r2SCAN predicts that rutile hafnium(IV) oxide has a maximum zone-centre vibrational frequency of the computational cell of 813.1 cm^-1.

MACE-MPA-0 (machine-learned potential) gives In2Ga2PAs3 (Fmm2) a maximum zone-centre vibrational frequency of the computational cell of 316.5 cm^-1.

PET-MAD-S 1.6 (machine-learned potential) gives Ag2Au2SnSb (#99) a maximum zone-centre vibrational frequency of the computational cell of 141.2 cm^-1.

LDA gives Rb2P3N3 (#69) (remark: doubtful: it relaxed to a cell whose proportions differ from the given one's by over 8%) a maximum zone-centre vibrational frequency of the computational cell of 1387 cm^-1 and a mixing energy relative to RbN3 and RbP3 in the I4/mcm structure of 104.4 meV/atom.

r2SCAN predicts that ordered Al0.75Ga0.25P0.25Sb0.75 (#38) has a maximum zone-centre vibrational frequency of the computational cell of 376.9 cm^-1.

r2SCAN predicts that ordered Mg2Sn0.5Si0.5O4 (#216) has a maximum zone-centre vibrational frequency of the computational cell of 809.0 cm^-1 and a mixing energy relative to Mg2SiO4 and Mg2SnO4 in the Fd-3m structure of 33.87 meV/atom.

LDA predicts that K2MgBr2I2 (#139) has a maximum zone-centre vibrational frequency of the computational cell of 255.9 cm^-1.

PBEsol predicts that ordered In0.25Al0.25Ga0.5P0.75As0.25 (#6) has a maximum zone-centre vibrational frequency of the computational cell of 425.4 cm^-1 and a mixing energy relative to InGa3P3As and InAl3P3As in the Amm2 structure of -0.107 meV/atom.

MACE-MPA-0 (machine-learned potential) gives Cd2CuInSe4 (Cm) a maximum zone-centre vibrational frequency of the computational cell of 186.8 cm^-1.

MACE-MPA-0 (machine-learned potential) predicts that ordered Mg0.25Cd0.75Se (#215) has a maximum zone-centre vibrational frequency of the computational cell of 273.2 cm^-1.

r2SCAN gives zircon-type scandium orthovanadate a maximum zone-centre vibrational frequency of the computational cell of 938.1 cm^-1.

rVV10 predicts that InSeI (indium selenide iodide) (#12) has a maximum zone-centre vibrational frequency of the computational cell of 205.1 cm^-1.

r2SCAN predicts that Sn3Ge4C3 (#8) has a maximum zone-centre vibrational frequency of the computational cell of 689.0 cm^-1.

PET-OMat-S (machine-learned potential) gives VAu (#123) a maximum zone-centre vibrational frequency of the computational cell of 204.2 cm^-1.

r2SCAN predicts that arsenopyrite-type FeAsTe has a maximum zone-centre vibrational frequency of the computational cell of 324.3 cm^-1.

PET-MAD-S 1.6 (machine-learned potential) predicts that YZrSn2 (#6) has a maximum zone-centre vibrational frequency of the computational cell of 209.2 cm^-1.